Relaxed structures from a DFT study of Cd on Zn's site at the threading screw (c-type) dislocation in ZnO (P63mc)

They can include metastable forms and reference structures, such as a clean host or a free molecule. Learned potentials proposed many of the starting structures, and made any amorphous part.

The defect in the dipole's cell (CdO336Zn335, charge +2, net moment 0.1 μB), relaxed in r2SCAN:
672
Lattice="17.7143 -19.567 2.6031 20.9673 19.567 -2.603 0 0 10.4225" pbc="T T T"
O 27.648 12.128 -1.484
O 18.048 12.106 -1.397
O 16.461 14.872 -1.389
O 21.233 12.129 -1.262
O 24.445 12.133 -1.293
Zn 14.758 10.243 -1.072
O 19.616 14.962 -1.145
O 22.837 14.954 -1.092
Zn 16.397 7.483 -0.86
Zn 27.695 10.246 -0.908
Zn 16.379 12.986 -0.851
Zn 26.082 7.442 -0.778
Zn 18.006 10.237 -0.794
O 21.216 17.764 -0.814
Zn 19.613 7.438 -0.674
Zn 21.229 10.246 -0.678
Zn 24.463 10.249 -0.715
Zn 26.086 13.045 -0.698
Zn 17.992 4.654 -0.586
Zn 22.851 7.444 -0.647
Zn 22.844 13.046 -0.59
Zn 19.607 13.053 -0.642
Zn 24.484 4.642 -0.545
Zn 21.233 4.654 -0.489
Zn 17.962 15.835 -0.52
Zn 21.218 15.835 -0.387
Zn 19.623 1.88 -0.245
Zn 22.863 1.874 -0.24
O 35.629 1.864 -0.223
O 5.123 4.648 -0.102
Zn 1.871 0.9 0.114
Zn 5.111 0.891 0.108
O 32.334 1.879 0.104
O 8.302 4.77 0.093
Zn 14.596 -0.886 0.19
Zn 27.591 -0.859 0.204
Zn 8.309 0.846 0.204
Zn 37.302 0.893 0.172
O 9.767 2.129 0.184
Zn 33.982 0.87 0.323
O 34.041 4.66 0.26
O 9.99 7.452 0.419
Zn 16.345 -3.661 0.519
Zn 26.041 -3.674 0.526
Zn 6.722 3.666 0.51
O 11.454 -4.639 0.627
O 11.643 4.645 0.609
O 11.594 10.25 0.559
O 30.964 -4.655 0.674
O 30.821 4.659 0.729
Zn 30.815 -1.542 0.755
Zn 11.535 1.546 0.764
O 13.215 7.465 0.784
Zn 27.599 -6.59 0.931
Zn 13.128 -3.586 0.865
Zn 9.825 3.926 0.936
Zn 8.278 6.577 0.86
O 29.243 7.453 0.925
O 14.811 10.275 0.909
Zn 29.143 -3.946 0.967
Zn 32.494 3.606 0.981
O 8.279 -4.609 1.101
O 13.437 1.997 1.089
O 14.832 4.696 1.136
O 16.427 7.471 1.118
O 27.63 10.249 1.07
O 16.405 13.106 1.122
O 32.739 -1.983 1.217
O 9.955 -1.714 1.217
O 29.236 1.792 1.239
O 27.613 4.639 1.176
Zn 11.54 6.528 1.219
O 26.024 7.447 1.199
O 18.022 10.282 1.183
Zn 11.564 -6.496 1.251
Zn 30.864 -6.528 1.315
O 19.613 7.44 1.304
O 22.824 7.445 1.333
O 21.221 10.272 1.301
O 24.427 10.276 1.263
O 19.617 13.107 1.337
O 26.036 13.094 1.283
Zn 9.948 -9.317 1.39
O 5.097 -4.612 1.412
O 17.992 4.612 1.394
O 24.432 4.621 1.437
Zn 30.923 6.513 1.366
Zn 13.142 9.339 1.38
O 22.824 13.091 1.388
Zn 9.971 -3.693 1.522
O 21.211 4.619 1.491
Zn 29.301 9.32 1.545
Zn 14.738 12.14 1.541
O 17.986 15.925 1.456
Zn 8.346 -6.51 1.622
O 6.709 -1.809 1.591
O 26.026 1.822 1.615
Zn 29.31 3.751 1.599
O 21.21 15.896 1.59
Zn 32.474 -3.845 1.721
O 16.348 1.771 1.661
O 19.583 1.807 1.737
O 22.818 1.813 1.741
Zn 13.149 3.835 1.661
Zn 27.687 6.533 1.717
Zn 14.758 6.589 1.652
Zn 16.369 9.351 1.699
O 3.492 -1.807 1.753
O 35.686 -1.775 1.757
Zn 26.059 9.317 1.806
Zn 17.975 12.143 1.834
Zn 27.662 12.085 1.756
Zn 16.294 14.968 1.812
Zn 17.975 6.521 1.897
Zn 24.452 6.525 1.95
Zn 19.598 9.323 1.887
Zn 22.832 9.325 1.926
Zn 24.448 12.125 1.939
Zn 6.753 -3.742 2.014
Zn 16.338 3.725 1.993
Zn 21.215 6.525 2.002
Zn 21.207 12.127 1.968
O 17.914 -0.992 2.077
O 21.179 -0.98 2.06
O 24.418 -0.983 2.086
O 1.868 0.981 2.096
O 5.134 0.985 2.096
Zn 26.081 3.749 2.053
Zn 19.565 14.932 2.088
Zn 22.825 14.912 2.138
Zn 3.501 -3.735 2.183
O 14.556 -1.043 2.222
O 27.577 -0.996 2.191
O 8.36 1.012 2.205
O 37.28 0.99 2.154
Zn 19.584 3.735 2.17
Zn 22.831 3.736 2.182
Zn 8.256 -0.926 2.292
Zn 11.054 -0.64 2.272
Zn 30.412 0.781 2.258
Zn 27.579 0.941 2.313
Zn 14.635 0.962 2.291
O 33.938 1.018 2.343
O 19.569 -3.755 2.356
O 22.82 -3.758 2.371
Zn 33.971 -0.995 2.435
Zn 17.959 0.947 2.448
Zn 21.189 17.693 2.406
O 19.582 -14.918 2.45
O 21.199 -6.534 2.546
O 16.318 -3.752 2.498
O 26.067 -3.764 2.52
Zn 1.877 -0.95 2.506
Zn 5.117 -0.957 2.453
Zn 37.308 -0.951 2.524
Zn 21.201 0.95 2.474
Zn 24.435 0.956 2.452
O 6.753 3.756 2.5
O 16.317 -14.92 2.553
O 17.96 -12.135 2.639
O 21.206 -12.125 2.605
O 19.584 -9.33 2.638
O 17.962 -6.531 2.607
O 24.448 -6.545 2.643
O 30.641 -1.046 2.566
O 24.423 -12.087 2.723
O 22.816 -9.315 2.668
O 11.542 1.122 2.703
O 14.721 -12.113 2.832
O 16.351 -9.338 2.76
O 14.724 -6.569 2.819
Zn 19.554 -1.833 2.789
Zn 22.79 -1.834 2.803
Zn 3.497 1.827 2.818
O 8.35 6.567 2.836
O 26.068 -9.345 2.856
O 27.669 -6.575 2.907
O 29.26 -3.86 2.922
O 13.077 -3.791 2.854
Zn 16.289 -1.808 2.851
Zn 25.972 -1.836 2.935
Zn 6.717 1.827 2.923
O 9.951 3.85 2.887
Zn 17.969 -15.885 3.032
Zn 21.203 -15.89 3.004
O 13.104 -9.316 3.026
Zn 35.664 1.801 2.954
O 32.438 3.772 2.972
O 9.993 9.32 3.015
O 11.477 -12.108 3.142
Zn 17.97 -4.625 3.116
Zn 21.189 -4.631 3.052
Zn 24.409 -4.638 3.131
Zn 5.099 4.632 3.119
Zn 14.739 -15.904 3.215
Zn 19.592 -13.087 3.191
Zn 22.806 -13.087 3.236
Zn 19.591 -7.449 3.224
Zn 22.799 -7.436 3.249
O 11.491 -6.505 3.231
Zn 29.009 -1.933 3.169
Zn 9.818 1.923 3.233
O 11.603 6.498 3.201
Zn 16.367 -13.089 3.302
Zn 17.99 -10.279 3.305
Zn 21.198 -10.267 3.265
O 30.915 -6.509 3.298
Zn 14.774 -4.673 3.32
O 30.851 6.506 3.348
Zn 24.395 -10.239 3.384
O 9.884 -9.308 3.369
Zn 16.391 -7.462 3.351
Zn 25.998 -7.468 3.435
Zn 27.561 -4.689 3.438
Zn 13.193 -1.932 3.416
Zn 8.253 4.685 3.4
Zn 34.138 4.667 3.425
O 13.209 9.296 3.359
Zn 14.77 -10.257 3.496
O 9.769 -3.832 3.492
Zn 32.584 1.911 3.527
O 29.246 9.313 3.526
O 14.82 12.116 3.518
Zn 13.15 -13.065 3.558
Zn 27.64 -10.244 3.64
O 8.25 -6.543 3.602
O 13.142 3.589 3.628
O 29.16 3.792 3.581
O 14.791 6.46 3.626
Zn 9.927 7.452 3.638
Zn 13.167 -7.45 3.653
Zn 29.238 -7.441 3.745
O 32.465 -3.647 3.664
O 27.617 6.534 3.698
O 16.412 9.289 3.676
O 27.631 12.11 3.734
Zn 11.555 -10.256 3.806
Zn 11.546 -4.625 3.826
O 26.025 9.318 3.784
Zn 11.544 10.265 3.793
O 18.027 12.117 3.81
O 16.435 14.957 3.79
Zn 30.799 -4.648 3.919
Zn 11.478 4.647 3.863
Zn 30.916 4.627 3.933
O 18.003 6.464 3.876
O 24.428 6.474 3.93
O 19.623 9.291 3.865
O 22.83 9.302 3.906
O 21.229 12.125 3.949
O 24.44 12.142 3.918
Zn 9.948 -7.453 4.019
O 6.678 -3.645 4.004
O 11.349 -1.362 3.987
O 16.373 3.646 3.971
O 26.038 3.644 4.042
O 21.22 6.478 3.98
Zn 13.127 7.446 4.031
O 30.775 1.217 4.076
O 19.595 3.674 4.147
Zn 29.306 7.448 4.143
Zn 14.754 10.251 4.141
O 19.62 14.948 4.071
O 22.843 14.955 4.119
O 3.462 -3.672 4.162
O 22.818 3.67 4.161
O 8.182 -0.794 4.271
O 14.615 0.84 4.29
O 27.563 0.789 4.298
Zn 12.784 1.734 4.349
Zn 14.695 4.615 4.331
Zn 16.355 7.436 4.346
Zn 27.685 10.23 4.312
Zn 16.367 13.056 4.313
Zn 8.27 -4.762 4.38
Zn 9.56 -2.141 4.364
O 5.058 -0.877 4.432
O 33.977 -0.807 4.43
O 17.939 0.889 4.425
O 24.416 0.872 4.433
Zn 28.987 2.078 4.42
Zn 27.641 4.732 4.438
Zn 26.049 7.47 4.439
Zn 17.982 10.24 4.405
O 21.238 17.758 4.388
Cd 31.794 -1.585 4.49
O 1.845 -0.889 4.484
O 37.279 -0.884 4.499
O 21.192 0.889 4.453
Zn 19.589 7.437 4.532
Zn 21.215 10.243 4.533
Zn 24.447 10.26 4.497
Zn 26.08 13.054 4.514
Zn 5.098 -4.653 4.638
Zn 17.945 4.64 4.627
Zn 22.832 7.446 4.565
Zn 19.598 13.04 4.568
Zn 22.837 13.048 4.622
Zn 24.448 4.648 4.665
Zn 21.205 4.653 4.721
Zn 17.972 15.825 4.688
O 16.348 -1.874 4.838
O 19.595 -1.876 4.77
O 22.861 -1.881 4.785
O 3.522 1.873 4.799
Zn 16.249 1.857 4.793
Zn 21.222 15.832 4.817
Zn 6.672 -1.873 4.913
O 26.164 -1.874 4.917
Zn 35.588 -1.85 4.89
O 6.818 1.862 4.907
Zn 26.032 1.862 4.924
O 35.697 1.89 4.942
O 17.96 -15.812 5.012
O 21.214 -15.817 4.985
O 21.22 -4.652 5.032
Zn 3.465 -1.88 4.99
Zn 19.56 1.874 4.958
Zn 22.811 1.873 4.977
O 24.489 -4.654 5.114
O 17.965 -4.649 5.095
O 29.505 -1.911 5.115
O 5.153 4.64 5.102
O 14.708 -15.822 5.194
O 19.596 -13.038 5.17
O 22.835 -13.031 5.216
O 21.217 -10.239 5.244
O 19.595 -7.445 5.203
O 22.843 -7.435 5.228
O 10.141 1.883 5.161
O 16.346 -13.039 5.281
O 17.984 -10.259 5.283
O 16.38 -7.483 5.329
O 14.788 -4.768 5.299
Zn 17.982 -0.889 5.3
Zn 21.224 -0.902 5.291
Zn 24.484 -0.9 5.323
Zn 1.892 0.9 5.325
Zn 5.149 0.892 5.325
Zn 17.961 -17.735 5.446
O 24.452 -10.227 5.361
O 26.089 -7.454 5.411
O 27.747 -4.661 5.408
O 13.326 -2.124 5.391
Zn 27.839 -0.901 5.414
Zn 14.783 -0.843 5.406
Zn 8.488 0.887 5.41
Zn 37.334 0.891 5.376
O 8.408 4.65 5.368
O 34.141 4.783 5.405
O 13.111 -13.003 5.533
O 14.731 -10.231 5.474
Zn 34.144 0.855 5.54
O 32.673 2.14 5.512
O 13.1 -7.451 5.636
Zn 19.601 -3.678 5.59
Zn 22.838 -3.686 5.6
O 10.004 7.442 5.617
Zn 19.593 -14.94 5.682
O 29.344 -7.45 5.726
Zn 16.368 -3.663 5.71
Zn 6.743 3.662 5.74
Zn 16.366 -14.944 5.789
Zn 21.204 -12.118 5.837
O 11.494 -10.251 5.787
Zn 17.996 -6.48 5.833
Zn 21.21 -6.481 5.781
O 11.448 -4.637 5.824
Zn 26.072 -3.674 5.759
O 11.633 4.643 5.835
O 11.599 10.242 5.772
Zn 17.993 -12.137 5.872
Zn 19.6 -9.301 5.87
Zn 22.809 -9.287 5.906
Zn 24.439 -6.479 5.88
O 30.996 -4.624 5.908
O 30.805 4.651 5.93
Zn 24.398 -12.096 5.97
Zn 16.403 -9.332 5.994
O 9.877 -7.454 6.002
Zn 11.557 -1.538 5.974
O 13.203 7.441 6.007
Zn 14.784 -12.111 6.052
Zn 26.038 -9.307 6.088
Zn 14.813 -6.575 6.07
Zn 27.662 -6.498 6.128
Zn 13.267 -3.922 6.144
Zn 29.295 -3.608 6.108
Zn 30.931 1.581 6.114
Zn 9.959 3.59 6.078
Zn 8.333 6.494 6.055
O 29.233 7.477 6.125
O 14.811 10.249 6.119
Zn 13.165 -9.322 6.256
O 9.655 -1.989 6.307
Zn 32.627 3.944 6.264
O 14.811 4.613 6.304
O 16.412 7.437 6.323
O 27.645 10.29 6.29
O 16.458 13.003 6.292
Zn 11.562 -12.124 6.384
Zn 11.553 -6.521 6.434
O 8.259 -4.687 6.356
O 13.136 1.721 6.419
O 29.032 1.981 6.373
O 27.605 4.694 6.417
O 26.018 7.475 6.417
O 18.034 10.232 6.383
Zn 30.864 -6.481 6.547
Zn 11.526 6.5 6.456
O 19.621 7.425 6.511
O 22.831 7.441 6.545
O 21.231 10.264 6.512
O 24.432 10.286 6.476
O 19.634 13.087 6.549
O 26.055 13.11 6.493
Zn 9.951 -9.327 6.598
O 5.097 -4.602 6.618
O 17.995 4.613 6.61
O 24.444 4.61 6.645
Zn 30.905 6.535 6.555
Zn 13.142 9.318 6.588
O 22.84 13.092 6.6
O 32.541 -1.688 6.694
Zn 13.12 3.699 6.725
O 21.224 4.612 6.702
Zn 14.756 12.116 6.733
O 18.037 15.919 6.679
Zn 32.474 -3.681 6.841
O 16.382 1.812 6.79
Zn 14.745 6.513 6.825
Zn 29.308 9.341 6.759
O 21.246 15.896 6.796
Zn 8.335 -6.58 6.871
Zn 9.944 -3.827 6.877
O 6.742 -1.765 6.885
O 35.752 -1.809 6.885
O 19.6 1.808 6.94
O 26.086 1.766 6.899
Zn 29.281 3.836 6.948
Zn 16.368 9.318 6.899
O 3.505 -1.802 6.971
O 22.844 1.801 6.958
Zn 27.681 6.583 6.956
Zn 26.072 9.348 7.022
Zn 18.019 12.075 7.048
Zn 17.976 6.522 7.106
Zn 19.616 9.302 7.099
Zn 22.846 9.321 7.137
Zn 16.463 14.784 7.064
Zn 6.753 -3.72 7.216
Zn 16.339 3.744 7.214
Zn 21.224 6.517 7.213
Zn 24.46 6.517 7.16
Zn 21.232 12.117 7.181
Zn 24.471 12.136 7.15
O 17.957 -0.982 7.288
O 21.224 -0.982 7.273
O 24.499 -0.999 7.303
O 1.889 0.982 7.308
O 5.164 0.996 7.308
Zn 26.092 3.719 7.253
Zn 19.622 14.91 7.298
Zn 22.861 14.913 7.35
O 17.973 -17.688 7.428
Zn 3.504 -3.731 7.399
O 27.87 -1.066 7.435
O 14.732 -1.005 7.407
O 8.527 1.049 7.442
O 37.307 0.987 7.365
Zn 19.593 3.735 7.374
Zn 22.844 3.728 7.396
Zn 8.458 -0.958 7.512
Zn 12.032 0.654 7.475
Zn 14.834 0.933 7.492
Zn 27.782 0.94 7.53
O 34.076 1.023 7.541
O 19.594 -3.75 7.57
O 22.847 -3.763 7.579
Zn 34.23 -0.921 7.629
Zn 17.976 0.959 7.645
Zn 21.263 17.686 7.628
O 19.603 -14.918 7.662
O 16.34 -3.751 7.7
O 26.101 -3.769 7.736
Zn 37.345 -0.954 7.722
Zn 1.89 -0.949 7.718
Zn 5.132 -0.944 7.678
Zn 31.462 -0.552 7.683
Zn 21.216 0.949 7.684
Zn 24.465 0.941 7.677
O 6.767 3.753 7.719
O 16.348 -14.907 7.769
O 21.226 -12.13 7.816
O 19.598 -9.33 7.849
O 17.977 -6.53 7.814
O 21.215 -6.537 7.759
O 17.98 -12.128 7.851
O 24.465 -12.131 7.945
O 22.836 -9.329 7.883
O 24.46 -6.54 7.858
O 11.552 -1.108 7.909
O 14.76 -12.067 8.03
O 16.37 -9.322 7.971
O 14.745 -6.557 8.047
Zn 19.596 -1.827 8.002
Zn 22.848 -1.838 8.005
Zn 3.522 1.832 8.025
O 8.362 6.568 8.03
O 26.077 -9.351 8.064
O 27.694 -6.585 8.101
O 13.141 -3.841 8.095
O 29.342 -3.82 8.095
Zn 16.375 -1.823 8.121
Zn 26.12 -1.822 8.072
O 30.894 1.17 8.079
Zn 6.794 1.809 8.075
O 10.011 3.795 8.067
Zn 17.988 -15.884 8.244
Zn 21.224 -15.889 8.214
O 13.108 -9.305 8.236
Zn 35.738 1.838 8.217
O 32.495 3.861 8.215
O 9.982 9.311 8.225
Zn 17.995 -4.627 8.316
Zn 21.215 -4.631 8.262
Zn 5.113 4.621 8.341
Zn 14.76 -15.888 8.407
Zn 19.607 -13.087 8.403
Zn 22.823 -13.096 8.45
O 11.485 -12.096 8.367
Zn 19.605 -7.448 8.434
O 11.491 -6.486 8.417
Zn 24.441 -4.63 8.354
Zn 13.273 -1.915 8.436
O 11.6 6.507 8.437
Zn 16.382 -13.077 8.509
Zn 18.003 -10.275 8.519
Zn 21.211 -10.271 8.476
Zn 22.817 -7.444 8.459
O 30.928 -6.515 8.528
Zn 8.313 4.673 8.535
O 30.846 6.51 8.536
Zn 24.418 -10.269 8.588
O 9.886 -9.281 8.579
Zn 16.414 -7.456 8.578
Zn 26.021 -7.467 8.631
Zn 14.84 -4.676 8.606
Zn 27.639 -4.683 8.578
Zn 29.209 -1.96 8.64
Zn 9.89 1.935 8.63
Zn 32.642 1.953 8.603
O 13.209 9.307 8.569
Zn 14.787 -10.223 8.712
O 13.319 3.837 8.696
Zn 34.202 4.694 8.715
O 29.249 9.308 8.737
O 14.83 12.106 8.717
Zn 13.202 -12.978 8.784
Zn 27.644 -10.259 8.846
O 8.302 -6.45 8.845
O 32.663 -3.856 8.81
O 9.951 -3.578 8.844
O 14.841 6.547 8.806
Zn 13.168 -7.436 8.853
O 29.283 3.623 8.915
O 27.654 6.476 8.931
Zn 9.922 7.446 8.859
O 16.432 9.32 8.879
Zn 11.554 -10.235 9.02
Zn 29.249 -7.447 8.959
Zn 11.543 4.627 9.034
O 26.043 9.302 8.999
Zn 11.535 10.246 9.002
Zn 11.615 -4.637 9.077
Zn 30.874 -4.628 9.1
O 18.022 6.476 9.088
O 24.444 6.47 9.139
O 19.638 9.289 9.078
O 22.84 9.301 9.116
O 6.719 -3.639 9.193
O 11.737 1.368 9.195
O 16.41 3.648 9.204
O 26.062 3.648 9.232
Zn 30.958 4.657 9.179
O 21.237 6.478 9.191
Zn 13.142 7.454 9.224
Zn 9.967 -7.431 9.251
O 31.063 -1.44 9.278
O 3.498 -3.67 9.377
O 19.626 3.674 9.354
O 22.844 3.672 9.374
Zn 29.316 7.446 9.37
O 8.48 -0.834 9.511
O 14.902 0.797 9.472
O 27.782 0.824 9.528
Zn 6.739 -7.424 9.565
Zn 8.401 -4.605 9.551
Zn 10.314 -1.727 9.571
O 34.246 -0.806 9.603
O 18.027 0.878 9.624
Zn 29.57 1.769 9.617
Zn 13.527 2.146 9.568
Zn 27.723 4.632 9.624
Zn 14.82 4.764 9.583
Zn 32.892 -2.177 9.699
O 1.905 -0.89 9.697
O 5.155 -0.886 9.655
O 37.374 -0.878 9.701
O 21.238 0.889 9.662
O 24.481 0.882 9.653
Zn 5.151 -4.635 9.852
Zn 6.847 -1.852 10.017
O 19.555 -1.876 9.983
O 22.809 -1.887 9.985
O 3.495 1.876 10.006
Zn 26.158 1.857 10.044
O 16.263 -1.861 10.105
O 26.036 -1.898 10.054
O 6.743 1.877 10.063
Zn 16.416 1.874 10.111
O 17.972 -15.812 10.225
O 21.224 -15.813 10.193
O 21.193 -4.654 10.242
Zn 3.539 -1.874 10.194
Zn 35.776 -1.883 10.209
O 24.448 -4.663 10.334
O 17.93 -4.642 10.299
O 14.723 -15.804 10.397
O 19.592 -13.033 10.382
O 22.831 -13.043 10.428
O 19.574 -7.44 10.414
O 22.82 -7.443 10.437
O 12.94 -1.881 10.364
O 16.348 -13.025 10.49
O 17.967 -10.24 10.497
O 21.205 -10.241 10.454
Zn 17.934 -0.891 10.517
Zn 21.187 -0.901 10.5
Zn 24.416 -0.897 10.522
O 24.433 -10.247 10.564
O 26.039 -7.503 10.609
O 16.336 -7.437 10.553
O 27.617 -4.795 10.558
O 14.677 -4.647 10.575
O 29.024 -2.166 10.603
Zn 17.987 -17.734 10.66
O 14.727 -10.217 10.689
O 13.128 -12.994 10.76
O 13.084 -7.44 10.833
Zn 19.576 -3.679 10.799
Zn 22.809 -3.685 10.812
Zn 19.605 -14.936 10.893
O 29.319 -7.465 10.944
Zn 16.386 -14.928 10.993
Zn 21.205 -12.12 11.048
O 11.492 -10.242 10.997
Zn 21.195 -6.482 10.99
Zn 17.994 -12.121 11.083
Zn 19.593 -9.297 11.082
Zn 22.802 -9.294 11.112
Zn 17.979 -6.471 11.051
Zn 24.418 -6.49 11.083
Zn 24.403 -12.117 11.168
Zn 16.388 -9.295 11.207
O 9.886 -7.441 11.227
Zn 14.798 -12.091 11.278
Zn 26.014 -9.344 11.299
Zn 14.756 -6.491 11.267
Zn 13.16 -9.302 11.468
Zn 11.558 -12.117 11.585
O 17.948 -17.69 12.642
